RPBE//rev-vdW-DF2 gives adsorbed CH3 on the Hf/N-terminated (100) surface of HfN (1.03 nm² cell) (remark: not checked against measurements) a mean adsorption energy per adsorbate (negative if bound) (1.0 per nm²) of -2.18 eV, a mean adsorption energy per adsorbate (negative if bound) (2.9 per nm²) of -2.15 eV, a mean adsorption energy per adsorbate (negative if bound) (4.9 per nm²) of -2.12 eV, a mean adsorption energy per adsorbate (negative if bound) (5.8 per nm²) of -2.01 eV, a mean adsorption energy per adsorbate (negative if bound) (7.8 per nm²) of -1.82 eV and a mean adsorption energy per adsorbate (negative if bound) (8.8 per nm²) of -1.70 eV.
ωB97M-V//ωB97X-D3(BJ) predicts that gaseous Ga(OEt) (name: ethoxogallium) (remark: not checked against measurements) has a vertical ionization energy of 9.21 eV and an adiabatic ionization energy of 8.79 eV.
rev-vdW-DF2 predicts that the reaction Mo((CH3)3CN)2Cl2(g) + 3 H2(g) → Mo(s) + 2 CH3CN(g) + 4 CH4(g) + 2 HCl(g) (remark: this method missed its lab check, putting depositions too far uphill) has an electronic reaction energy of 1.48 eV, a reaction free energy with each gas at 1 bar (200 °C) of -1.65 eV, a reaction free energy with each gas at 1 bar (300 °C) of -2.28 eV and a reaction free energy with each gas at 1 bar (400 °C) of -2.90 eV.
HISS predicts that N on O's site in amorphous In-Ga-Zn oxide (In:Ga:Zn = 3:1:2) (at an O site originally bonded to In at 2.03 Å, In at 2.05 Å, In at 2.08 Å) (remark: a learned potential made the glass; not checked against measurements, and a related check on crystals missed; one site in one model) has a reaction energy of filling the O vacancy (negative if favourable) (from ½N2, charge 0 when empty and -1 when filled, Fermi level at the conduction band minimum) of 0.54 eV and a reaction energy of filling the O vacancy (negative if favourable) (from ½N2, charge +2 when empty and -1 when filled, Fermi level at the conduction band minimum) of -1.10 eV.
LC-ωPBE-D3(BJ)/SMD//B3LYP-D4 predicts that the aqueous etch step in which HF cleaves the Si-O bond of SiF2-O in the ring cluster SiF2O(SiH2O) used to model strained SiO2 (3 further explicit waters, etchant at 1 mol/L, a second alternative to the lowest path found, associative path) (remark: this method missed its lab check; rough, as a constrained structure stands in for a saddle) has a Gibbs energy barrier at 25 °C (largest rise from the reactants or any minimum reached first) of 41.5 kJ/mol.
HSE06 on r²SCAN geometries gives an O atom (bonded to 1 Ga and 3 Zn at 1.93 to 2.06 Å) in amorphous oxide of Ga and Zn in the atomic ratio 1:1 (defect-free, quenched sample 2) (remark: such values missed their lab check; a learned potential made the glass) a quadrupole coupling C_Q of ¹⁷O of 2.26 MHz.
DFT-PBEsol predicts that Sn-doped rutile TiO2 (1 Sn replacing Ti in 8 formula units) (stress-free, space group C2/m) (remark: not checked against measurements) has a lowest zone-center optical phonon (24-atom cell, no LO-TO splitting) of 36 cm-1 and a highest zone-center optical phonon (24-atom cell, no LO-TO splitting) of 789 cm-1.
r²SCAN+rVV10 gives one Mo atom on defect-free freestanding single-layer InSe (remark: not checked against measurements; the top is a crossing of two electronic states; a trap on the path costs more to leave; the highest hop lies on one face, not in the crossing; assumes that the spin changes freely) a barrier to pass through the sheet from where it lands of 0.23 eV.
rev-vdW-DF2 predicts that *C2H5 + *O → *C2H4 + *OH on Ni(111) (remark: not checked against measurements) has a reaction energy (each species adsorbed separately) of -0.13 eV.
HISS + transition-state theory with r²SCAN prefactors gives interstitial hydrogen in amorphous InGaZnO4 (168-atom sample no. 4) (remark: a learned potential made the glass; the activation energy is too high, to judge by measurements) a log10 of the defect's diffusivity in cm²/s (charge +1, at 100 °C) of -22.3, a log10 of the defect's diffusivity in cm²/s (charge +1, at 200 °C) of -17.7, a log10 of the defect's diffusivity in cm²/s (charge +1, at 300 °C) of -14.7 and a log10 of the defect's diffusivity in cm²/s (charge +1, at 400 °C) of -12.5.
ωB97X-D3(BJ) gives gaseous OsS3 (name: osmium trisulfide) a zero-point energy of 0.139 eV.
TASK gives an O vacancy near the interface of monoclinic ZrO2(001) on amorphous SiO2 (1.5 Å into the monoclinic ZrO2 from interface 1, at a site bonded to 3 Zr) (remark: one site in one model; one charge is only metastable; the same calculation in HSE06 missed its lab check) a transition level above valence band of monoclinic ZrO2 (-1/-2) of 5.23 eV.
DFT-r2SCAN predicts that Sb incorporated on the Zr sublattice (SbZr) in monoclinic ZrO2 (charge +1) (remark: such values missed their lab check) has an initial-state O 1s binding-energy shift from the perfect crystal (one atom 3.6 Å from the defect's centre, the higher in value of 2 sorts there) of 0.21 eV.
rev-vdW-DF2//PBE0-D3(BJ) predicts that the gas-phase reaction Sc(Me-amd)3 → Sc(CH3NC(CH3)NCH2)(Me-amd) + HMe-amd (HMe-amd: N,N'-dimethylacetamidine, Me-amd: N,N'-dimethylacetamidinate) (remark: not checked against measurements) has a reaction enthalpy at 298 K of 267.5 kJ/mol.
LAK ΔSCF on r²SCAN geometries gives an O atom (bonded to 4 Hf at 2.10 to 2.22 Å; 3.2 Å from the defect's centre; 4.3 Å into the monoclinic HfO2(010) from the electrode's outer plane) at interstitial O (1.5 Å into the monoclinic HfO2(010) from the electrode's outer plane) in a stack of W(110)/m-HfO2(010)/W(110) MIM structure with 5.6 added oxygen atoms per nm² (remark: atoms' shifts narrowly missed their lab check; one small model of the interface; the shift's zero is unsure by a few tenths of an eV) a core-level O 1s binding-energy shift (relative to the mean line 3 to 5.5 Å from the metal in the monoclinic HfO2(010) without the defect) of 0.43 eV.
HSE06 on r²SCAN geometries predicts that an O atom (bonded to 1 In and 2 Ga; 3.37 Å from the defect) at an O vacancy (charge +2; the missing O was bonded to 4 Ga; nearest metals Ga at 2.2 Å, Ga at 2.2 Å, Ga at 2.5 Å, Ga at 2.7 Å and Ga at 3.5 Å) in amorphous oxide of In and Ga in the atomic ratio 1:5 (remark: such values missed their lab check; a learned potential made the glass) has a quadrupole coupling C_Q of ¹⁷O of 7.19 MHz.
DD-r²SCAN gives Ga incorporated on the In sublattice (GaIn) in bixbyite In2O3 (on the In site with 6 O neighbours at a mean 2.18 Å, net spin 1 μB at charge +1 and 0 μB at charge 0) (remark: such barriers missed their lab check, and real ones can be far lower) a classical capture barrier from the configuration-coordinate curves (electron capture at charge +1) of 0.34 eV.
r²SCAN+rVV10//rev-vdW-DF2 predicts that the reaction CH3NH* → CH3N* + H* on Si-terminated CoSi2(111) (remark: not checked against measurements) has a reaction energy (each species adsorbed separately) of 0.81 eV.
ωB97X-D3(BJ) gives gaseous SiH2Ph (name: dihydrido(phenyl)silicon) a Hirshfeld charge on the Si atom of 0.22 e, a Hirshfeld charge on each lone H on the central Si of -0.07 e, a Hirshfeld charge on the phenyl ligand of -0.07 e, a Hirshfeld spin population on the Si atom of 0.78, a Hirshfeld spin population on each lone H on the central Si of 0.04 and a Hirshfeld spin population on the phenyl ligand of 0.14.
ωB97X-D3(BJ) predicts that gaseous Sc(SH)2⁻ (singlet, anion of: bis(sulfanyl)scandium) has a Sc-S distance (center to ligand) of 2.410 Å and a S-Sc-S angle of 162 degrees.
DFT-r2SCAN gives an O atom (bonded to 4 In; 3.72 Å from the defect) at interstitial H (charge -1; as a hydroxyl; nearest metals Ga at 2.4 Å, Zn at 2.5 Å, Ga at 2.8 Å, Ga at 2.9 Å and In at 3.0 Å) in amorphous indium gallium zinc oxide with an atomic ratio of In:Ga:Zn = 4:2:3 (remark: such values missed their lab check; a learned potential made the glass; it may ionize in a larger cell; metals trap two of the electrons, and in HSE06 such forms are almost never as stable as charge +1; includes a lasting rearrangement of the glass; the sign means little, as η is near 1) a quadrupole coupling C_Q of ¹⁷O of 1.78 MHz and a field-gradient asymmetry η of 0.94.
ωB97X-D3(BJ) predicts that gaseous NHBr (name: bromohydridonitrogen) has a N-H distance of 1.028 Å, a N-Br distance of 1.817 Å and a Br-N-H angle of 103 degrees.
r²SCAN+rVV10//rev-vdW-DF2 predicts that CH3C(CH3)C(CH3)CH3 adsorbed on the Ru (10-11) facet (remark: the same calculation in rev-vdW-DF2 missed its lab check on binding energies) has a harmonic free energy of adsorption at 10 Pa (200 °C) of -0.46 eV, a harmonic free energy of adsorption at 10 Pa (300 °C) of -0.16 eV and a harmonic free energy of adsorption at 10 Pa (400 °C) of 0.13 eV.
optB88-vdW//PBE0-D3(BJ) predicts that the gas-phase reaction Al(EtCp) → Al + EtCp (remark: not checked against measurements) has a reaction enthalpy at 298 K of 361.9 kJ/mol.
r²SCAN+rVV10 gives the band of the antisymmetric N-H stretch of weakly hydrogen-bonded NH2 bonded to Ga (the higher in wavenumber of 2 such; 3 modes per cell) on GaN(0001), with NH2 on three in four of the top Ga atoms and NH3 on the rest (1.0 nm² cell) (remark: the slab has an unscreened polarization field) a mean length of the stretching bonds of 1.014 Å, a Cartesian force constant between the bond's two atoms (along the bond) of 40.8 eV/Å² and a hydrogen-bond length from H to N of 2.45 Å.
rev-vdW-DF2//r²SCAN+rVV10 gives an inhibitor layer of 3-hexyne (bound by hexyne → C6H9* + ½ H2) on pristine Cu(111) (1.48 nm² cell) (remark: r2SCAN+rVV10 missed its lab check on layers' densities and losses) a saturation coverage (until sites run out or further molecules gain over 0.7 eV less than the first) of 2.7 molecules per nm².
scalar-relativistic r²SCAN gives an isolated neutral Co–Ag atom pair (lowest electronic state found, the interaction energy over the bare nuclei's repulsion) (remark: not checked against measurements) a screening function (0.3 Å apart) of 0.133, a screening function (0.35 Å apart) of 0.104, a screening function (0.4 Å apart) of 0.0826, a screening function (0.45 Å apart) of 0.0668, a screening function (0.5 Å apart) of 0.0544 and a screening function (0.6 Å apart) of 0.0343.
transition-state theory on rev-vdW-DF2//r²SCAN+rVV10 gives the reaction O-H* + HfCl4 → O-HfCl3* + HCl at a full inhibitor layer of benzenethiol (bound by PhSH + OH* → C6H5S* + H2O; 4.2 per nm²) on amorphous HfO2 film surface with an areal OH density of 6.7/nm² (1.19 nm² cell, gas at 10 Pa) (remark: not checked against measurements; from a constrained structure, not a true saddle; one patch of a glass that a learned potential made; other bonds change too; with estimated vibrations) a log10 of the rate constant of the reaction from the adsorbed state in s⁻¹ (250 °C) of -3.5.
scalar-relativistic CCSD(T) gives an isolated neutral Ga–Re atom pair (lowest electronic state found, head-on collision, by centre-of-mass energy) (remark: not checked against measurements; lacks spin-orbit coupling, which matters here; less sure, as one determinant describes the pair poorly) a distance of closest approach (at 30 eV) of 1.400 Å.
r²SCAN+rVV10 predicts that aluminum and tantalum co-doped Hf0.5Zr0.5O2, monoclinic P21/c polymorph, 3.12% and 3.12% of cation sites respectively (stress-free, one quasi-random Hf15Zr15AlTaO64 cell) has an effective coordination number of Al of 5.6, a mean bond length of Al of 1.966 Å, an effective coordination number of Hf of 6.7, a mean bond length of Hf of 2.127 Å, an effective coordination number of Zr of 6.7 and a mean bond length of Zr of 2.134 Å.
ωB97M-V/SMD//B3LYP-D4 with 12 explicit outer waters and a learned potential's vibrations gives the aqueous conversion of [CrO2Cl2(H2O)2] (octahedral, singlet) to [CrO2Cl2] (tetrahedral, singlet) (balanced by liquid water) (remark: not checked against measurements; unsure by about 10 kJ/mol) a standard Gibbs energy change at 25 °C of 18.0 kJ/mol.
optB88-vdW//rev-vdW-DF2 predicts that splitting of chemisorbed NH3 into adsorbed NH2 and a hydrogen adatom on Si-terminated MoSi2(112) with the tetragonal structure (remark: not checked against measurements) has a reaction energy (each species adsorbed separately) of -0.67 eV.